LAK on r2SCAN geometries gives an O atom (bonded to 3 Ga; 2.93 Å from the defect) at an O vacancy holding one H (charge -1; as H on metal; the missing O was bonded to 1 Ga and 3 Zn; nearest metals Ga at 1.7 Å, Zn at 1.9 Å, Zn at 2.1 Å, Zn at 2.3 Å and Ga at 3.5 Å) in amorphous Ga-Zn oxide (Ga:Zn = 1:2) (remark: such values missed their lab check; a learned potential made the glass; metals trap two of the electrons, and in HSE06 such forms are almost never as stable as charge +1) an oxygen-17 quadrupolar coupling C_Q of 5.25 MHz.
LAK on r2SCAN geometries gives an O atom (bonded to 3 Ga; 2.68 Å from the defect) at an O vacancy (charge +2; the missing O was bonded to 4 Ga; nearest metals Ga at 2.2 Å, Ga at 2.3 Å, Ga at 3.1 Å, Ga at 3.1 Å and Ga at 3.1 Å) in a-InGaO (In:Ga = 1:5) (remark: such values missed their lab check; a learned potential made the glass; includes a lasting rearrangement of the glass) an oxygen-17 quadrupolar coupling C_Q of 5.33 MHz.
HSE06 on r2SCAN geometries predicts that an O atom (bonded to 2 In and 1 Zn; 2.64 Å from the defect) at an O vacancy (charge +2; the missing O was bonded to 3 In; nearest metals In at 1.8 Å, In at 2.4 Å, In at 2.5 Å, In at 3.2 Å and In at 3.3 Å) in amorphous mixed oxide of indium, gallium and zinc in the atomic proportions 10:1:1 (remark: such values missed their lab check; a learned potential made the glass; the sign means little, as η is near 1) has an oxygen-17 quadrupolar coupling C_Q of -4.71 MHz.
LAK on r2SCAN geometries gives an O atom (bonded to 1 In and 2 Ga; 3.66 Å from the defect) at interstitial H (charge +1; as a hydroxyl; nearest metals Zn at 2.4 Å, Zn at 2.4 Å, In at 2.6 Å, Ga at 2.7 Å and In at 2.9 Å) in amorphous mixed oxide of indium, gallium and zinc in the atomic proportions 5:1:6 (remark: such values missed their lab check; a learned potential made the glass) an oxygen-17 quadrupolar coupling C_Q of 5.11 MHz.
r²SCAN predicts that an O atom (bonded to 3 In and 1 Zn at 2.06 to 2.30 Å) in a-InZnO (In:Zn = 2:1) (defect-free, quenched sample 6) (remark: such values missed their lab check; a learned potential made the glass) has an oxygen-17 quadrupolar coupling C_Q of 1.45 MHz and an asymmetry ηQ of the quadrupole coupling tensor of 0.67.
HSE06 on r2SCAN geometries gives an O atom (bonded to 2 Ga and 1 Zn; 2.62 Å from the defect) at an O vacancy holding one H (charge -1; as H on metal; the missing O was bonded to 2 Ga and 1 Zn; nearest metals Ga at 1.4 Å, Zn at 1.8 Å, Ga at 2.2 Å, Ga at 3.1 Å and Ga at 3.2 Å) in a-GaZnO (Ga:Zn = 2:1) (remark: such values missed their lab check; a learned potential made the glass; metals trap two of the electrons) an oxygen-17 quadrupolar coupling C_Q of 4.59 MHz.
r²SCAN predicts that an O atom (bonded to 2 In and 2 Ga; 3.68 Å from the defect) at an O vacancy holding two H (charge +2; as one H on metal and a hydroxyl; the missing O was bonded to 1 In and 2 Ga; nearest metals Ga at 1.9 Å, In at 2.2 Å, Ga at 2.5 Å, Ga at 2.8 Å and Ga at 3.6 Å) in a-InGaO (In:Ga = 1:2) (remark: such values missed their lab check; a learned potential made the glass) has an oxygen-17 quadrupolar coupling C_Q of -1.91 MHz and an asymmetry ηQ of the quadrupole coupling tensor of 0.71.
LAK on r2SCAN geometries predicts that an O atom (bonded to 2 Ga and 1 Zn; 3.99 Å from the defect) at an O vacancy holding one H (charge -1; as H on metal; the missing O was bonded to 1 In and 2 Ga; nearest metals Ga at 1.8 Å, Ga at 2.0 Å, In at 2.5 Å, Zn at 3.3 Å and Ga at 3.4 Å) in amorphous mixed oxide of indium, gallium and zinc in the atomic proportions 1:4:1 (remark: such values missed their lab check; a learned potential made the glass; it may ionize in a larger cell; metals trap two of the electrons, and in HSE06 such forms are almost never as stable as charge +1) has an oxygen-17 quadrupolar coupling C_Q of 5.44 MHz.
LAK on r2SCAN geometries predicts that an O atom (bonded to 1 In, 1 Ga and 2 Zn; 3.64 Å from the defect) at an O vacancy holding two H (charge +2; as one H on metal and a hydroxyl; the missing O was bonded to 2 Ga and 2 Zn; nearest metals Zn at 1.5 Å, Ga at 1.9 Å, Zn at 2.2 Å, Ga at 2.3 Å and Ga at 3.3 Å) in amorphous mixed oxide of indium, gallium and zinc in the atomic proportions 1:3:2 (remark: such values missed their lab check; a learned potential made the glass) has an oxygen-17 quadrupolar coupling C_Q of 3.39 MHz.
r²SCAN predicts that an O atom (bonded to 4 In; 2.78 Å from the defect) at an O vacancy holding one H (charge +1; as H on metal; the missing O was bonded to 4 In; nearest metals In at 2.3 Å, In at 2.4 Å, In at 2.5 Å, In at 2.6 Å and In at 3.5 Å) in In₂O₃ in the amorphous phase (remark: such values missed their lab check; a learned potential made the glass) has an oxygen-17 quadrupolar coupling C_Q of 2.76 MHz and an asymmetry ηQ of the quadrupole coupling tensor of 0.48.
r²SCAN predicts that an O atom (bonded to 4 In; 3.35 Å from the defect) at an O vacancy (charge 0; the missing O was bonded to 3 In; nearest metals In at 1.8 Å, In at 1.9 Å, In at 2.2 Å, Zn at 3.4 Å and Zn at 3.5 Å) in a-InZnO (In:Zn = 5:1) (remark: such values missed their lab check; a learned potential made the glass; it may ionize in a larger cell; includes a lasting rearrangement of the glass) has an oxygen-17 quadrupolar coupling C_Q of 3.01 MHz and an asymmetry ηQ of the quadrupole coupling tensor of 0.26.
r²SCAN gives an O atom (bonded to 2 In and 1 Ga; to 3 In and 1 Ga without the defect; 3.83 Å from the defect) at an O vacancy holding one H (charge -1; as H on metal; the missing O was bonded to 2 In and 2 Ga; nearest metals Ga at 1.6 Å, Ga at 1.7 Å, In at 2.5 Å, In at 2.9 Å and In at 3.5 Å) in amorphous mixed oxide of indium, gallium and zinc in the atomic proportions 3:2:1 (remark: such values missed their lab check; a learned potential made the glass; metals trap two of the electrons, and in HSE06 such forms are almost never as stable as charge +1; includes a lasting rearrangement of the glass) an oxygen-17 quadrupolar coupling C_Q of 5.14 MHz and an asymmetry ηQ of the quadrupole coupling tensor of 0.22.
LAK on r2SCAN geometries gives an O atom (bonded to 4 In; 2.75 Å from the defect) at an O vacancy holding two H (charge 0; as two H on metals; the missing O was bonded to 3 In and 1 Zn; nearest metals In at 2.2 Å, Zn at 2.2 Å, In at 2.3 Å, In at 2.5 Å and Ga at 3.2 Å) in amorphous mixed oxide of indium, gallium and zinc in the atomic proportions 4:1:1 (remark: such values missed their lab check; a learned potential made the glass) an oxygen-17 quadrupolar coupling C_Q of 2.67 MHz.
r²SCAN predicts that an O atom (bonded to 4 Zn; 2.90 Å from the defect) at interstitial H (charge -1; as a hydroxyl; nearest metals Zn at 2.2 Å, Zn at 2.3 Å, Zn at 2.3 Å, Zn at 2.4 Å and Zn at 2.5 Å) in a-GaZnO (Ga:Zn = 1:5) (remark: such values missed their lab check; a learned potential made the glass; it may ionize in a larger cell; metals trap two of the electrons, and in HSE06 such forms are almost never as stable as charge +1) has an oxygen-17 quadrupolar coupling C_Q of 3.06 MHz and an asymmetry ηQ of the quadrupole coupling tensor of 0.81.
HSE06 on r2SCAN geometries predicts that an O atom (bonded to 3 In and 1 Ga; 3.20 Å from the defect) at interstitial H (charge +1; as a hydroxyl; nearest metals Ga at 2.4 Å, Ga at 2.5 Å, In at 2.6 Å, In at 2.6 Å and In at 2.7 Å) in a-InGaO (In:Ga = 1:1) (remark: such values missed their lab check; a learned potential made the glass) has an oxygen-17 quadrupolar coupling C_Q of -3.38 MHz.
HSE06 on r2SCAN geometries predicts that an O atom (bonded to 2 Ga and 1 Zn; 3.59 Å from the defect) at interstitial H (charge +1; as a hydroxyl; nearest metals Ga at 2.3 Å, Ga at 2.5 Å, Zn at 2.6 Å, Ga at 2.6 Å and Zn at 3.1 Å) in a-GaZnO (Ga:Zn = 5:1) (remark: such values missed their lab check; a learned potential made the glass) has an oxygen-17 quadrupolar coupling C_Q of 5.89 MHz.
LAK on r2SCAN geometries predicts that an O atom (bonded to 3 In and 1 Ga; 3.86 Å from the defect) at an O vacancy (charge +2; the missing O was bonded to 2 In and 1 Ga; nearest metals Ga at 2.0 Å, In at 2.5 Å, In at 3.0 Å, In at 3.2 Å and Ga at 3.4 Å) in a-InGaO (In:Ga = 3:1) (remark: such values missed their lab check; a learned potential made the glass; includes a lasting rearrangement of the glass) has an oxygen-17 quadrupolar coupling C_Q of 2.55 MHz.
HSE06 on r2SCAN geometries gives an O atom (bonded to 2 In and 1 Ga; to 3 In and 1 Ga without the defect; 2.95 Å from the defect) at an O vacancy (charge +2; the missing O was bonded to 1 In and 2 Ga; nearest metals Ga at 2.6 Å, In at 2.7 Å, In at 2.9 Å, Ga at 2.9 Å and Ga at 3.5 Å) in a-InGaO (In:Ga = 2:1) (remark: such values missed their lab check; a learned potential made the glass; includes a lasting rearrangement of the glass) an oxygen-17 quadrupolar coupling C_Q of 5.32 MHz.
HSE06 on r2SCAN geometries gives an O atom (bonded to 2 In and 1 Ga; 2.63 Å from the defect) at interstitial H (charge +1; as a hydroxyl; nearest metals Zn at 2.5 Å, Ga at 2.5 Å, Zn at 2.5 Å, In at 2.7 Å and In at 2.7 Å) in amorphous In-Ga-Zn oxide (In:Ga:Zn = 2:1:2) (remark: such values missed their lab check; a learned potential made the glass; includes a lasting rearrangement of the glass) an oxygen-17 quadrupolar coupling C_Q of 4.17 MHz.
r²SCAN predicts that an O atom (bonded to 1 Ga and 2 Zn; to 1 In and 2 Zn without the defect; 2.90 Å from the defect) at an O vacancy holding two H (charge 0; as two H on metals; the missing O was bonded to 1 In, 1 Ga and 1 Zn; nearest metals Ga at 1.7 Å, Zn at 2.0 Å, In at 2.6 Å, Zn at 3.0 Å and In at 3.6 Å) in low-density a-InGaZnO₄ (ρ = 5.24 g/cm³) (remark: such values missed their lab check; a learned potential made the glass; includes a lasting rearrangement of the glass) has an oxygen-17 quadrupolar coupling C_Q of 4.00 MHz and an asymmetry ηQ of the quadrupole coupling tensor of 0.22.
HSE06 on r2SCAN geometries gives an O atom (bonded to 2 Ga and 1 Zn; 3.61 Å from the defect) at an O vacancy with one H 2.5 Å away (charge -1; as H on metal; the missing O was bonded to 1 Ga and 2 Zn; the metals nearest to the vacant site are Ga at 1.6 Å, Zn at 1.7 Å, Zn at 2.2 Å, Ga at 2.9 Å and Ga at 3.3 Å) in a-GaZnO (Ga:Zn = 1:1) (remark: such values missed their lab check; a learned potential made the glass; metals trap two of the electrons) an oxygen-17 quadrupolar coupling C_Q of -4.04 MHz.
r²SCAN gives an O atom (neighbours Zn at 1.95 Å (which has 4 O), In at 2.11 Å (6 O), In at 2.14 Å (6 O); 3.74 Å from the defect) at an O vacancy with one H 2.7 Å away (charge -1; as H on metal; the missing O was bonded to 4 Zn; the metals nearest to the vacant site are Zn at 1.6 Å, Zn at 1.7 Å, Zn at 1.7 Å, Zn at 2.8 Å and Zn at 3.1 Å) in a-InZnO (In:Zn = 1:5) (remark: such values missed their lab check; a learned potential made the glass; metals trap two of the electrons, and in HSE06 such forms are almost never as stable as charge +1) an oxygen-17 quadrupolar coupling C_Q of -4.15 MHz and an asymmetry ηQ of the quadrupole coupling tensor of 0.72.
r²SCAN predicts that an O atom (bonded to 1 In and 2 Ga at 1.85 to 2.22 Å) in amorphous In-Ga-Zn oxide (In:Ga:Zn = 2:3:1) (defect-free, quenched sample 8) (remark: such values missed their lab check; a learned potential made the glass) has an oxygen-17 quadrupolar coupling C_Q of 4.53 MHz and an asymmetry ηQ of the quadrupole coupling tensor of 0.56.
r²SCAN gives an O atom (bonded to 1 In and 2 Zn at 1.90 to 2.09 Å) in a-InZnO (In:Zn = 1:2) (defect-free, quenched sample 4) (remark: such values missed their lab check; a learned potential made the glass) an oxygen-17 quadrupolar coupling C_Q of 4.55 MHz and an asymmetry ηQ of the quadrupole coupling tensor of 0.29.
LAK on r2SCAN geometries gives an O atom (bonded to 3 Ga; 1.60 Å from the defect) at an O vacancy holding two H (charge +2; as one H on metal and a hydroxyl; the missing O was bonded to 3 Ga; nearest metals Ga at 1.7 Å, Ga at 2.1 Å, Ga at 2.9 Å, Ga at 3.3 Å and Ga at 3.4 Å) in amorphous Ga2O3 (remark: such values missed their lab check; a learned potential made the glass; the sign means little, as η is near 1) an oxygen-17 quadrupolar coupling C_Q of -3.69 MHz.
HSE06 on r2SCAN geometries gives an O atom (bonded to 2 Ga and 2 Zn at 1.85 to 2.25 Å) in amorphous In-Ga-Zn oxide (In:Ga:Zn = 1:3:6) (defect-free, quenched sample 8) (remark: such values missed their lab check; a learned potential made the glass) an oxygen-17 quadrupolar coupling C_Q of -2.55 MHz.
r²SCAN predicts that an O atom (bonded to 3 In and 1 Zn at 2.02 to 2.31 Å) in amorphous mixed oxide of indium, gallium and zinc in the atomic proportions 2:1:1 (defect-free, quenched sample 8) (remark: such values missed their lab check; a learned potential made the glass) has an oxygen-17 quadrupolar coupling C_Q of 2.32 MHz and an asymmetry ηQ of the quadrupole coupling tensor of 0.35.
HSE06 on r2SCAN geometries predicts that an O atom (bonded to 1 In and 2 Ga at 1.82 to 2.05 Å) in amorphous mixed oxide of indium, gallium and zinc in the atomic proportions 1:2:1 (defect-free, quenched sample 7) (remark: such values missed their lab check; a learned potential made the glass) has an oxygen-17 quadrupolar coupling C_Q of 4.06 MHz.
LAK on r2SCAN geometries predicts that an O atom (bonded to 1 In and 2 Ga; 3.28 Å from the defect) at interstitial H (charge +1; as a hydroxyl; nearest metals Zn at 2.4 Å, Zn at 2.5 Å, Zn at 2.6 Å, Ga at 2.9 Å and Zn at 3.2 Å) in amorphous mixed oxide of indium, gallium and zinc in the atomic proportions 2:1:3 (remark: such values missed their lab check; a learned potential made the glass; includes a lasting rearrangement of the glass) has an oxygen-17 quadrupolar coupling C_Q of 4.11 MHz.